Calculated properties

## TaNbO5 (space group Pm), neutral Li interstitial, 28-atom cell
GGA-PBEsol results
maximum atomic displacement in the host lattice: 0.144 angstrom

## AlLaO8Ta2 (space group Cm), Al_i[0] center, 24-atom host supercell
GGA-PBEsol results
maximum atomic displacement in the host lattice: 0.810 angstrom

## Ba2LuSbO6 (space group Fm-3m), neutral He interstitial, 40-atom cell
r²SCAN results
maximum atomic displacement in the host lattice: 0.192 angstrom

## Pd5ScSi (space group P4/mmm), Sc_i[0] center, 28-atom host supercell
r²SCAN results
maximum atomic displacement in the host lattice: 0.110 angstrom

## Al5AsSb4 (space group I-4), neutral H interstitial, 40-atom cell
r²SCAN results
maximum atomic displacement in the host lattice: 0.608 angstrom

## AuGa2Se4 (space group P-42m), neutral Ga interstitial, 28-atom cell
r²SCAN results
maximum atomic displacement in the host lattice: 6.882 angstrom

## HfO8Zr3 (space group I-42m), Hf_i[0] center, 24-atom host supercell
r²SCAN results
maximum atomic displacement in the host lattice: 0.303 angstrom

## Al4AsGa4P7 (space group P1), H_i[0] center, 32-atom host supercell
r²SCAN results
maximum atomic displacement in the host lattice: 0.467 angstrom

## Bi2RuSc6 (space group P-62m), H_i[0] center, 27-atom host supercell
r²SCAN results
maximum atomic displacement in the host lattice: 0.328 angstrom

## SScZr (space group P4/nmm), Sc_Zr[0] center, 24-atom host supercell
r²SCAN results
maximum atomic displacement in the host lattice: 0.139 angstrom

## Cl6CsMnV (space group P312), neutral vanadium self-interstitial, 27-atom host supercell
r²SCAN results
maximum atomic displacement in the host lattice: 1.803 angstrom

## CGeRu2Y (space group Cmcm), C_i[0] center, 30-atom host supercell
r²SCAN results
maximum atomic displacement in the host lattice: 0.252 angstrom

## MoO6W (space group P4mm), F_i[0] center, 32-atom host supercell
r²SCAN results
maximum atomic displacement in the host lattice: 0.246 angstrom

## Ba2NbO6Ti (space group P4/mmm), O_i[0] center, 30-atom host supercell
r²SCAN results
maximum atomic displacement in the host lattice: 2.147 angstrom

## WSTe (space group P-6m2), neutral H interstitial, 24-atom cell
r2SCAN+D3(BJ) results
maximum atomic displacement in the host lattice: 0.043 angstrom

## BaBiLi (space group P63/mmc), H_i[0] center, 24-atom host supercell
GGA-PBEsol results
maximum atomic displacement in the host lattice: 0.790 angstrom

## Au8Ca3Sn3 (space group P-1), O_i[0] center, 28-atom host supercell
r²SCAN results
maximum atomic displacement in the host lattice: 0.599 angstrom

## AsCu3S4 (space group P-43m), Zn_i[0] center, 32-atom host supercell
GGA-PBEsol results
remark: doubtful: a label or description may not fit the structure that was computed
maximum atomic displacement in the host lattice: 2.585 angstrom

## Al11FeLa (space group P-1), H_i[0] center, 26-atom host supercell
r²SCAN results
maximum atomic displacement in the host lattice: 0.077 angstrom

## AlAu4Ba2Ge3 (space group P-4m2), Ba_i[0] center, 30-atom host supercell
r²SCAN results
maximum atomic displacement in the host lattice: 2.767 angstrom

## C2Hf5N4V (space group P3m1), v_N[0] center (site 3 of 4), 48-atom host supercell
r²SCAN results
remark: doubtful: the cells may differ in a second way, such as a distortion that only some of them made, so their differences needn't come from the stated change
maximum atomic displacement in the host lattice: 0.150 angstrom

## S2Se4TiZr2 (space group P3m1), F_i[0] center, 36-atom host supercell
r2SCAN+D3(BJ) results
maximum atomic displacement in the host lattice: 0.385 angstrom

## CGeSiSn (space group I212121), Si_C[0] center, 32-atom host supercell
HSE results
maximum atomic displacement in the host lattice: 0.329 angstrom

## CuPt2W (space group P4/mmm), O_i[0] center, 32-atom host supercell
r²SCAN results
maximum atomic displacement in the host lattice: 0.231 angstrom